First-principles data

At the rev-vdW-DF2 level, SiH3SiH adsorbed on Si-terminated ZrSi2(021) (axes c < a < b) (remark: a bond is so stretched that an adsorbate may be little more than its pieces) shows a shortest bond from adsorbate Si to surface Si of 2.38 Å, a shortest bond from adsorbate Si to surface Zr of 2.93 Å, a shortest bond from adsorbate H to surface Zr of 2.12 Å and a longest Si-H bond length within the adsorbate of 1.61 Å. According to rev-vdW-DF2, SiH₃SiH(ads) on NiSi(111) with Ni/Si termination (remark: some starts fell apart, so it may be short-lived) has a shortest bond from adsorbate Si to surface Si of 2.37 Å, a longest Si-H bond length within the adsorbate of 1.51 Å and a Si-Si bond length within the adsorbate of 2.35 Å. According to r²SCAN+rVV10, SiH3(NEt2) adsorbed on bare C54-TiSi2(001) (coverage 0.64 per nm², intact) (remark: the thin slab distorts; the surface is metastable, as it has a lower form; a bond of the surface opens) has a shortest bond from adsorbate Si to surface Si of 2.56 Å, a shortest bond from adsorbate N to surface Ti of 2.15 Å, a shortest bond from adsorbate H to surface Ti of 1.83 Å, a largest change in Si-N bond length on adsorption of 0.229 Å, a largest change in Si-H bond length on adsorption of 0.204 Å and a largest change in C-N bond length on adsorption of 0.030 Å. At the rev-vdW-DF2 level, SiH₂ adsorbed on the ScSi (010) face terminated by scandium and silicon (c axis shortest, b axis longest) (remark: the program warned about an electronic state) shows a shortest bond from adsorbate Si to surface Si of 2.37 Å, a shortest bond from adsorbate Si to surface Sc of 2.96 Å, a shortest bond from adsorbate H to surface Sc of 2.08 Å and a longest Si-H bond length within the adsorbate of 1.85 Å.